HSE06 predicts that PtSe2 (space group Fd-3m) has a magnetization M of 0.0 μ_B/atom. r2SCAN+rVV10 predicts that AgGa3 (space group No. 221) has a magnetization M of 0.0 μ_B/atom. r²SCAN predicts that CrF2 (space group No. 136) has a magnetization M of 1.3 μ_B/atom. vdW-DF3-opt2 gives 1T-TaS2 (space group P-3m1) a magnetization M of 0.0 μ_B/atom. HSE06 predicts that YTa3S6 (space group P6322) has a magnetization M of 0.0 μ_B/atom. r²SCAN predicts that Lu2Si2O7 (space group No. 14) has a magnetization M of 0.0 μ_B/atom. r2SCAN+U predicts that Cu5ZnPt2O8 (space group Cmmm) has a magnetization M of 0.0 μ_B/atom. r²SCAN predicts that Fe2Ga3N5 (space group C2) has a magnetization M of 0.0 μ_B/atom. r²SCAN gives Y3SnSe2 (space group No. 164) a magnetization M of 0.0 μ_B/atom. r2SCAN+rVV10 gives KIn3Se3 (space group No. 58) a magnetization M of 0.0 μ_B/atom. r2SCAN+rVV10 gives NiPtS2Cl2 (space group No. 166) (remark: the magnetic order is undecided) a magnetization M of 0.3 μ_B/atom. PBEsol predicts that Ta4IrSi3 (space group No. 140) has a magnetization M of 0.0 μ_B/atom. r²SCAN gives Mg4CuAg3Sb4 (space group No. 119) a magnetization M of 0.0 μ_B/atom. HSEsol predicts that Ir2Pt3P10 (space group No. 14) has a magnetization M of 0.0 μ_B/atom. r²SCAN gives KFe2P2 (space group No. 139) a magnetization M of 0.0 μ_B/atom. r2SCAN+rVV10 predicts that ordered ScSe0.75S0.25 (space group No. 221) has a magnetization M of 0.0 μ_B/atom.